1. single Mn_Mo defect on a site 4.0 Å under the stepped (321) surface of Mo: rev-vdW-DF2 perpendicular height of manganese measured from the outermost atoms of the clean surface -4.02 Å, shift of Mn from its lattice site 0.02 Å, distance between Mn and the closest Mo atom 2.70 Å, net Bader charge of Mn 0.04 e, maximum host-atom displacement Δr_max 0.06 Å
2. theta-aluminum(III) oxide, Ge_i migration, path: the lowest for long-range travel along one line, charge 0: DFT (PBEsol) (remark: not checked against measurements) migration barrier Em 0.32 eV, activation volume for migration (positive when the barrier increases with pressure) -1.3 Å3, dE_m/dε for in-plane biaxial strain, (001) plane (ε > 0 in tension) -35 meV/%, slope of the hopping barrier versus tensile strain for uniaxial loading along [100] -43 meV/%
3. interstitial O in amorphous In-Ga oxide (In:Ga = 2:1), at a site where it rests at charge 0 as a peroxide ion, with O bonded to Ga at 1.88 Å, In at 2.39 Å, and O bonded to Ga at 1.90 Å, In at 2.23 Å: HISS (remark: a learned potential made the glass; not checked against measurements, and a related check on crystals missed; one site in one model) Ec − ε(0/2−) 1.24 eV, ε(0/2−) − Ev 1.89 eV
4. rutile TiO2 with 2 Al_Ti and 1 V_O per 12-f.u. cell, one SQS supercell, lattice and ions fully relaxed: HSE06 on r2SCAN+rVV10 geometries (remark: not checked against measurements) energy relative to 0.833 rutile TiO2 + 0.083 corundum Al2O3 141.1 meV per formula unit